Calculated properties

Lu2Pd2Ge [No. 71] by PBEsol => bulk modulus 117 GPa
NiO2F2 [No. 2], under uniaxial strain of +2.4% in the [010] direction, other dimensions fixed by HISS => theoretical smallest direct gap 2.681 eV
SrZnO2 [No. 166] by PBEsol => elastic constant C13 51.92 GPa, elastic constant C33 191.0 GPa, elastic constant C44 3.60 GPa, Poisson's ratio (Hill average) 0.400
NiO2 [No. 186], (0001) biaxial strain, ε = +0.75% by vdW-DF-cx (remark: doubtful: it relaxed to a cell whose proportions differ from the given one's by over 8%) => energy relative to the unstrained cell 1.493 meV/atom, mean in-plane stress, positive in tension 3.302 GPa
ordered Sn0.2Ge0.4Si0.4 [No. 160] by PBEsol => density of states within about 0.2 eV of the Fermi level 0.032 states/eV per atom
Zr6NiGa2 [No. 189] by HSE12s => lowest optical phonon at the zone centre (negative if imaginary) 112.0 cm⁻¹
Pt5AlSi [No. 123] by PET-OMat-S (machine-learned potential) => elastic constant C44 86.60 GPa, Poisson's ratio (Hill average) 0.331, longitudinal speed of sound in a polycrystal 4.412 km/s, transverse speed of sound in a polycrystal 2.220 km/s, elastic Debye temperature 297.8 K
2H-SiC, +0.8% [1-100] uniaxial strain by r²SCAN => mean transverse strain -0.100 %
SrLu2S2H4 [I4/mmm], +1% uniaxial strain along [100] by PBEsol => energy relative to the unstrained cell 0.631 meV/atom, uniaxial stress, positive in tension 1.434 GPa
ordered InAs0.25Sb0.75 [No. 121] by PET-OMat-S (machine-learned potential) => formation energy -0.14 eV per atom
Ra2AsI [No. 166] by r2SCAN+D3(BJ) => lowest optical phonon at the zone centre (negative if imaginary) 52.66 cm⁻¹, mean electronic relative permittivity 5.369, long-wavelength refractive index (mean over directions) 2.317
chalcopyrite MgSiP2 by PET-OMAD-S (machine-learned potential) => formation energy -0.41 eV per atom
BaAl2Se4 [Ama2] by r2SCAN+D4 => hole mass (harmonic mean over directions) 0.639 m_e
Ga3BN2P2 [No. 115], constrained to the Al3BN2P2 lattice by HSE06 => theoretical smallest direct gap 1.252 eV
Sr2ZnSbBi [No. 59] by HSE06 => theoretical smallest direct gap 0.284 eV
Mo7Cu [No. 123] by HISS => density of states within about 0.2 eV of the Fermi level 0.637 states/eV per atom
Fr3CsPt2H4 [No. 38] by r²SCAN => highest zone-centre vibration of the computed cell 1984 cm⁻¹, energy of mixing from Fr2PtH2 and Cs2PtH2 in the I4/mmm structure 0.604 meV/atom
MgY3S [No. 221] by SCAN+rVV10 => theoretical band gap 0.00 eV
Mg2Ir2P [P4/mbm] by LDA => density of states within about 0.2 eV of the Fermi level 0.561 states/eV per atom
Zn2MgAl2 [No. 139] by PET-MAD-S 1.6 (machine-learned potential) => elastic constant C44 29.72 GPa, Poisson's ratio (Hill average) 0.335
BaZnO2 [No. 63] by r²SCAN => mean lattice thermal conductivity at 300 K 5.073 W/(m K), mean lattice thermal conductivity at 300 K with a single isotope of each element 5.105 W/(m K)
WAl [P4/mmm] by HSEsol => theoretical band gap 0.00 eV
Ba6Se3TeS2 [C2/m] by r²SCAN => lowest optical phonon at the zone centre (negative if imaginary) 49.53 cm⁻¹
Cs2K2ZnP2 [R-3m] by PBEsol (remark: doubtful) => mean electronic relative permittivity 5.058, long-wavelength refractive index (mean over directions) 2.249